Calculated properties

When the band of the antisymmetric N-C stretch of CH3 bonded to N (mixed with the rock of CH3 bonded to N; the lower in wavenumber of 2 such; one mode per cell) at the reacting site after the step Hf(NMe2)4 → Hf(NMe2)3* + NMe2* on bare Ru(0001) (1.0 nm² cell) is calculated with rev-vdW-DF2 (remark: such values missed their lab check in r2SCAN+rVV10; the product may have lower forms), the vibrational frequency in the harmonic approximation is 1008 cm⁻¹.
When the point defect $\mathrm{Mn_{i}}$ in B$_4$C (tetraboron carbide) in Cm (best-case growth conditions for incorporation, μ_Mn = -0.91 eV with the elemental standard state as zero) is calculated with r²SCAN with HSE06 band edges (remark: a lower state may be missing; not checked against measurements), the charge-state +2 formation energy (E$_F$ at the VB maximum) is 2.02 eV, the charge-state +1 formation energy (E$_F$ at the VB maximum) is 3.16 eV, the charge-state 0 formation energy (E$_F$ at the VB maximum) is 4.97 eV, the charge-state -1 formation energy (E$_F$ at the VB maximum) is 7.73 eV, the charge-state -2 formation energy (E$_F$ at the VB maximum) is 11.09 eV and the charge-state -3 formation energy (E$_F$ at the VB maximum) is 15.13 eV.
We ran rev-vdW-DF2 on the reaction Al(N(CH3)2)3* → Al(N(CH3)2)2* + N(CH3)2* on Al/Sc-terminated Al3Sc(111) precovered with 2.0 acac per nm² (2.03 nm² cell, acac: acetylacetonate) (remark: this method missed its lab check on clean surfaces' barriers) and found that its transition-state energy relative to the gas-phase reactant is -0.91 eV and its ΔΔE_TS (covered − clean, each vs. gas phase) is 0.63 eV.
When B on C's site next to S on C's site in 4H-SiC in P63mc (4H polytype, charge 0, spin 1/2, on the hexagonal site of C and the quasi-cubic site of C, about C1 symmetry, nucleus: C with 4 Si at 1.84 to 1.90 Å, 1.84 Å from the atom with the most spin) is calculated with DD-PBE0 on HSE06 geometries (remark: probably depends on the cell's size), the net unpaired spin inside the atomic Voronoi polyhedron is 0.025 electrons.